Formula & System & Functional & Remark & log10 of the forward rate per vacant site (s⁻¹) from the gas at a reactant partial pressure of 1 Torr and 25 °C & log10 of the forward rate per vacant site (s⁻¹) from the gas at a reactant partial pressure of 1 Torr and 250 °C & log10 of the forward rate per vacant site (s⁻¹) from the gas at a reactant partial pressure of 1 Torr and 600 °C \\
\hline
H-terminated Si(111) (one H per surface Si atom) & etch step (*Si)3SiBr + Br2(g) → (*Si)2SiBr2 + *SiBr (Br2 breaking the Si-Si back bond), lateral cell size: 1.15 nm² & transition-state theory on RPBE//r²SCAN+rVV10 & r2SCAN+rVV10 missed its lab check on barriers; a lower path may exist & -30.5 & -16.6 & -9.1 \\